Ca₂Ni₃ (010) (Cmce), top layer Ca, then Ni by DFT (r2SCAN) => WF 2.70 eV
BaLa₄Cu₄FeO₁₃ (110) (P4/m), top layer O, then LaO by DFT (r2SCAN) => WF 5.03 eV
molybdenum (Mo) (Im3̄m), (100) facet, top layer Mo, then Mo by DFT (r2SCAN) => WF 3.78 eV; vs experiment: work function = 4.4 eV (bcc, single crystal, (100) face, thermionic emission)
Ta3Cr3C (Fd-3m), (100) surface, ending in Ta over 2 Cr by DFT (r2SCAN) => WF 4.03 eV
dihafnium silicide (Hf₂Si) (I4/mcm), (100) facet, top layer Hf, then Si by DFT (r2SCAN) => WF 2.91 eV
Ba₃Al₅ (101̄1) (P6₃/mmc), top layer Ba, then Ba and Al by DFT (r2SCAN) => WF 2.08 eV
HoAgSn (0001) (P6₃mc), top layer a half-occupied layer of Ho, then Ag by DFT (r2SCAN) => WF 2.32 eV
AgCuHgSnTe₄ (001) (I4̄), top layer a half-occupied layer of Te, then HgSn by r²SCAN+rVV10 => WF 4.70 eV
DyFe₄Al₈ (110) (I4/mmm), top layer DyFe₂, then 2 Al by DFT (r2SCAN) => WF 3.53 eV
YbPd₂Si₂ (101) (I4/mmm), top layer a half-occupied layer of Yb, then Pd by DFT (r2SCAN) => WF 3.04 eV
Cu₄CdZnSn₂S₈ (102) (P4̄2m), top layer Cu₂CdSnS₄, then S by DFT (r2SCAN) => WF 5.43 eV
Bi₂NiO₆ (001) (P4₂/mnm), top layer a half-occupied layer of NiO₂, then BiO₂ by DFT (r2SCAN) => WF 6.89 eV
V2GaC (P63/mmc), (0001) surface, ending in Ga over V by DFT (r2SCAN) => WF 4.30 eV
SnIrS (010) (P2₁/c), top layer Sn, then S by DFT (r2SCAN) => WF 4.90 eV
Fe₃Co₄Si (001) (I4/mmm), top layer 2 Co, then 2 Fe by DFT (r2SCAN) => WF 4.08 eV
Ba₄InIr₃O₁₂ (001) (C2/m), top layer O, then BaO₂ by DFT (r2SCAN) => WF 4.33 eV
CoNiSi (100) (Pnma), top layer Co, then Ni by DFT (r2SCAN) => WF 4.41 eV
Zr3Se (P42/n), (110) surface, ending in Zr over Zr and ZrSe by DFT (r2SCAN) => WF 3.04 eV
PrCuCd (0001) (P6̄2m), top layer Pr₃Cu, then Cu₂Cd₃ by DFT (r2SCAN) => WF 2.88 eV
Sc₅AsSe₄ (011) (Immm), top layer Se, then Sc, Se, Sc, Se, Sc and Se by DFT (r2SCAN) => WF 3.68 eV
Ag₂HgGeTe₄ (110) (I4̄), top layer AgGeTe₂, then Te by r²SCAN+rVV10 => WF 4.92 eV
Mo₃B₂ (201) (P4/mbm), top layer B, then Mo by DFT (r2SCAN) => WF 4.69 eV
SrCaCuGeSi₂ (010) (Fmmm), top layer 0.5 Sr (out of SrCa), then CuGeSi₂ by DFT (r2SCAN) => WF 1.89 eV
Nb₅MoSn₂ (101) (P4̄m2), top layer NbMo, then 2 Nb by DFT (r2SCAN) => WF 3.74 eV
Ti3Te5 (P-1), (01-1) surface, ending in half a plane of Ti over 5 Te, Ti and 3 Ti by r²SCAN+rVV10 => WF 4.28 eV
Zn₂GeAs₃ (131̄) (Cc), top layer 3 As, then Zn₂Ge by DFT (r2SCAN) => WF 5.20 eV
YNiC₂ (111) (Amm2), top layer C, then C and Y by DFT (r2SCAN) => WF 3.34 eV
MgHf₅N₆ (001) (C2/m), top layer a half-occupied layer of MgHf₂, then 3 N by DFT (r2SCAN) => WF 3.51 eV
Ge₂SbTe₄ (001) (C2/m), top layer Ge, then Te by r²SCAN+rVV10 => WF 4.80 eV
Pd₄B (110) (C2/c), top layer Pd, then Pd, Pd and B by DFT (r2SCAN) => WF 4.66 eV
ZnIn₄Ga (110) (I422), top layer In, then ZnGa by DFT (r2SCAN) => WF 4.02 eV
Hf₃Cu₄Si₂ (0001) (P6̄2m), top layer Hf₃Cu, then Cu₃Si₂ by DFT (r2SCAN) => WF 4.50 eV